First-principles data

Calculations on HgBeSe2 (I-42d) with r²SCAN yield an elastic stiffness C11 of 94.2 GPa, an elastic stiffness C12 of 52.4 GPa, an elastic stiffness C13 of 49.9 GPa, an elastic stiffness C33 of 80.4 GPa, an elastic stiffness C44 of 37.8 GPa and an elastic stiffness C66 of 41.6 GPa.
Calculations on TiCuGaGe (P4/nmm, No. 129) with r²SCAN yield an elastic stiffness C11 of 214 GPa, an elastic stiffness C12 of 101 GPa, an elastic stiffness C13 of 76.2 GPa, an elastic stiffness C33 of 184 GPa, an elastic stiffness C44 of 74.9 GPa and an elastic stiffness C66 of 107 GPa.
Calculations on NaAlI4 (Pnma) with r²SCAN+rVV10 yield an elastic stiffness C11 of 20.1 GPa, an elastic stiffness C12 of 5.7 GPa, an elastic stiffness C13 of 7.9 GPa, an elastic stiffness C22 of 23.2 GPa, an elastic stiffness C23 of 4.9 GPa and an elastic stiffness C33 of 16.6 GPa.
Calculations on C₂₀H₁₂N₂O₂ (P-1, No. 2) with r²SCAN+rVV10 yield an elastic stiffness C45 of -2.5 GPa, an elastic stiffness C46 of -1.9 GPa and an elastic stiffness C56 of -0.6 GPa.
With r²SCAN, we obtain for ZrTi₂NiPd₃As₄ (Pm, No. 6) an elastic stiffness C46 of 0.5 GPa.
Calculations on PbCl2-type barium bromide chloride (Pnma, No. 62) with r²SCAN+rVV10 yield an elastic stiffness C44 of 2.2 GPa, an elastic stiffness C55 of 4.9 GPa and an elastic stiffness C66 of 16.1 GPa.
Calculations on Rb₃LaAs₂O₆ (P-3m1, No. 164) with r²SCAN yield an elastic stiffness C11 of 106 GPa, an elastic stiffness C12 of 32.1 GPa, an elastic stiffness C13 of 15.5 GPa, an elastic stiffness C33 of 49.0 GPa, an elastic stiffness C44 of 13.5 GPa and an elastic stiffness C14 of -1.0 GPa.
Calculations on Hf4In2CN (P-3m1) with r²SCAN yield an elastic stiffness C11 of 268 GPa, an elastic stiffness C12 of 53.7 GPa, an elastic stiffness C13 of 109 GPa, an elastic stiffness C33 of 232 GPa, an elastic stiffness C44 of 98.0 GPa and an elastic stiffness C14 of 1.3 GPa.
With r²SCAN, we obtain for Sr4Pd (Pm-3m) an elastic stiffness C11 of 37.5 GPa, an elastic stiffness C12 of 11.5 GPa and an elastic stiffness C44 of 11.4 GPa.
Calculations on Cu2Ga2TeSe3 (C2) with r²SCAN yield an elastic stiffness C44 of 42.0 GPa, an elastic stiffness C55 of 27.9 GPa, an elastic stiffness C66 of 42.1 GPa, an elastic stiffness C15 of -11.5 GPa, an elastic stiffness C25 of 0.5 GPa and an elastic stiffness C35 of 11.1 GPa.
Calculations on CaZnSi₂O₆ (C2/c, No. 15) with r²SCAN yield an elastic stiffness C44 of 60.2 GPa, an elastic stiffness C55 of 47.9 GPa, an elastic stiffness C66 of 63.7 GPa, an elastic stiffness C15 of 21.1 GPa, an elastic stiffness C25 of 10.1 GPa and an elastic stiffness C35 of 22.0 GPa.
Calculations on CaRuAl₁₁ (C2/m, No. 12) with r²SCAN yield an elastic stiffness C44 of 50.0 GPa, an elastic stiffness C55 of 51.6 GPa, an elastic stiffness C66 of 52.3 GPa, an elastic stiffness C15 of -0.8 GPa, an elastic stiffness C25 of -9.0 GPa and an elastic stiffness C35 of 1.3 GPa.
With r²SCAN, we obtain for Ti₃GeCN (P-3m1, No. 164) an elastic stiffness C11 of 357 GPa, an elastic stiffness C12 of 92.7 GPa, an elastic stiffness C13 of 131 GPa, an elastic stiffness C33 of 355 GPa, an elastic stiffness C44 of 143 GPa and an elastic stiffness C14 of 3.7 GPa.
Calculations on Fe₅Zn (Cmmm, No. 65) with r²SCAN yield an elastic stiffness C44 of 32.5 GPa, an elastic stiffness C55 of 118 GPa and an elastic stiffness C66 of 100 GPa.
Calculations on Cd2SnO4 (Pbam) with r²SCAN yield an elastic stiffness C11 of 276 GPa, an elastic stiffness C12 of 132 GPa, an elastic stiffness C13 of 98.8 GPa, an elastic stiffness C22 of 188 GPa, an elastic stiffness C23 of 108 GPa and an elastic stiffness C33 of 281 GPa.
With r²SCAN, we obtain for KCu₄Se₃ (P4/mmm, No. 123) an elastic stiffness C11 of 79.9 GPa, an elastic stiffness C12 of 18.5 GPa, an elastic stiffness C13 of 38.5 GPa, an elastic stiffness C33 of 59.7 GPa, an elastic stiffness C44 of 17.0 GPa and an elastic stiffness C66 of 11.8 GPa.